crystal  symmetry  case  functional  remark  result
the reaction SiHCl3* → SiCl3* + H* on Si-terminated C54-TiSi2(111) precovered with 3.9 (Cp) per nm²  -  1.82 nm² cell  rev-vdW-DF2  the layer has a lower arrangement that the search missed; DFT didn't follow the whole path; the saddle is mainly another motion than the bond's breaking  Si-H distance in the transition state (breaking bond) 1.65 Å; magnitude of the transition state's imaginary frequency (rigid slab) 428 cm-1; net Bader charge on the adsorbate in the transition state -0.45 e; zero-point correction to the forward barrier -0.08 eV
4H-SiC  -  Al incorporated on the Si sublattice neighboring vanadium incorporated on the Si sublattice, 4H polytype, charge -1, spin 1/2, on the hexagonal site of Si and the quasi-cubic site of Si, about Cs symmetry, nucleus: V with 4 C at 1.92 to 1.98 Å, part of the defect and with the most spin  HSE06 hybrid DFT  not checked against measurements  quadrupole coupling eQVzz/h of ⁵¹V -5.99 MHz; field-gradient asymmetry η 0.21
ScAl3  Pm-3m, no. 221  substitutional Ru solute on the Al site at a coherent (111) twin boundary, reflection twin, referenced to its site in the bulk  RPBE on rescaled r²SCAN geometries (VASP)  not checked against measurements  site energy (0.0 Å from the fault's middle, beside 8 Al and 4 Sc) -0.189 eV; site energy (2.3 Å from the fault's middle, beside 8 Al and 4 Sc) 0.050 eV
reaction Cu(acac)2(g) + 4 AlCl3(g) → Cu(s) + 4 AlCl(g) + 3 C2H2(g) + 4 CO(g) + 8 HCl(g)  -  acac: acetylacetonate  optB88-vdW//rev-vdW-DF2  this method missed its lab check, putting depositions too far uphill  electronic reaction energy 26.23 eV; reaction free energy with each gas at 1 bar (200 °C) 14.84 eV; reaction free energy with each gas at 1 bar (300 °C) 12.77 eV; reaction free energy with each gas at 1 bar (400 °C) 10.70 eV
In-Ga-Zn oxide (amorphous, 1:2:1 metal atomic ratio)  -  O atom (bonded to 1 In, 1 Ga and 1 Zn; 4.00 Å from the defect) at interstitial H (charge +1; as a hydroxyl; nearest metals Zn at 2.2 Å, Zn at 2.6 Å, Ga at 2.7 Å, Ga at 2.8 Å and In at 2.9 Å)  LAK on r²SCAN geometries  such values missed their lab check; a learned potential made the glass  quadrupole coupling C_Q of ¹⁷O 2.99 MHz
RuAl  Pm-3m  Os migration by the vacancy mechanism, on Al's site, paired with a vacancy of Al, rich limits set by the pure elements or spontaneous vacancies, ignoring other compounds  RPBE on r²SCAN geometries  the same calculation in r2SCAN missed its lab check; an upper bound; a lower path may be missing; the vacancy wasn't relaxed in its final electronic state; diffusion in real samples may be far faster  activation energy of diffusion with equilibrium vacancies (Ru-rich) 5.68 eV; activation energy of diffusion with equilibrium vacancies (Al-rich) 6.95 eV
amorphous In-Ga-Zn oxide (In:Ga:Zn = 1:4:1)  -  nearest metal to an H on metal at an O vacancy holding one H (charge +1)  HSE06 ΔSCF on r²SCAN geometries  not checked against measurements; a learned potential made the glass  scatter (1σ) of the core-level Ga 2p binding-energy shift (over 21 sites where that is Ga) 0.34 eV
cubic Y2O3  -  interstitial Fe (Fe_i) diffusion, path: the lowest for long-range travel, charge 0  r2SCAN meta-GGA  a rival form or path lies close; not checked against measurements  migration volume (positive if pressure raises the barrier) 2.3 Å³
atomic nitrogen adsorbate on unpassivated TaC(100)  -  θ = 0.78 nm⁻²  RPBE  the same calculation in r2SCAN+rVV10 missed its lab check  adsorption energy (negative if bound) -5.06 eV; adsorption energy (against half a free N2 molecule) 0.00 eV
bare Ru(0001)  -  band of the symmetric Ru-N stretch of N bonded to two C and two Ru (mixed with the motion of the slab's own bonds; one mode per cell) at the reacting site before the step SiMe3* → SiMe2* + Me* (earlier: SiMe3(NMe2) dissociates at its bond to NMe2), 1.0 nm² cell  rev-vdW-DF2  -  mean length of the stretching bonds 2.157 Å
hydroxylated monoclinic HfO2(-111), with 2.3 terminal OH and 2.3 bridging OH per nm²  -  band of the Hf-O stretch of OH bonded to Hf (one mode per cell) at the reacting site before the step O-H* + Si(nPr)Cl3 → O-Si(nPr)Cl2* + HCl, 1.3 nm² cell  GGA-PBEsol  -  mean length of the stretching bonds 2.049 Å
ZrHfO4  Pc, no. 7  C_O-Si_Hf complex, polar orthorhombic phase, Hf and Zr in alternate (001) planes, charge +1, spin 1/2, on the O site with 2 Hf and 1 Zr at a mean 2.11 Å, about C1 symmetry, nucleus: O with 1 Si at 1.66 Å and 2 Zr at 2.10 to 2.20 Å, 2.76 Å from the atom with the most spin  PBEsol on HSE06 geometries  -  isotropic ¹⁷O hyperfine coupling a -11.1 MHz; axial ¹⁷O hyperfine coupling b (A∥ = a + 2b) -4.47 MHz; quadrupole coupling eQVzz/h of ¹⁷O -2.04 MHz; net spin on the atom (in its Voronoi cell) 0.031 electrons
amorphous oxide of Ga and Zn in the atomic ratio 1:5  -  Zn atom (bonded to 4 O; 3.90 Å from the defect) at an O vacancy (charge 0; the missing O was bonded to 1 Ga and 2 Zn; nearest metals Zn at 1.6 Å, Zn at 1.6 Å, Ga at 1.6 Å, Zn at 3.2 Å and Zn at 3.4 Å)  HSE06 on r²SCAN geometries  such values missed their lab check; a learned potential made the glass  quadrupole coupling C_Q of ⁶⁷Zn 27.5 MHz
InNi2Lu2  Cmmm, no. 65  averaged over orientations, grain-boundary-free, specularity parameter 0, a shorter than b  RPBE + a Boltzmann size-effect model  not checked against measurements; its bulk resistivity comes from a calculation that missed its lab check  square-wire resistivity at 295 K (5 nm wide) 54.7 μΩ cm; square-wire resistivity at 295 K (10 nm wide) 36.4 μΩ cm; square-wire resistivity at 295 K (20 nm wide) 27.3 μΩ cm; square-wire resistivity at 295 K (50 nm wide) 22.1 μΩ cm
bare rutile-phase TiO2(110) slab  -  ligand transfer O* + Htfac → O-H* + tfac* (tfac = trifluoroacetylacetonate), which hands tfac to a top Ti atom (originally bonded to 5 O), in-plane supercell area: 1.15 nm2  HSE06-D3(BJ)//r²SCAN+rVV10  not checked against measurements; sensitive to the slab's thickness  adsorption energy before reaction (negative if bound) -1.44 eV; reaction energy (from the separated reactants to the product) -2.20 eV
ZrF4 in the amorphous phase  -  reaction ZrI3* + F* + SiI4(g) → ZrI4* + SiFI3(g) at a top Zr atom (originally bonded to 6 F), in-plane supercell area: 1.39 nm2  rev-vdW-DF2//r²SCAN+rVV10  not checked against measurements; one site of one small amorphous model  reaction energy of the ligand's uptake -0.11 eV